First-principles data

Task: estimate the TASK result for CdPb5S2Se4 [P1] (remark: doubtful).
Answer: harmonic mean of the directional hole effective masses 0.205 m_0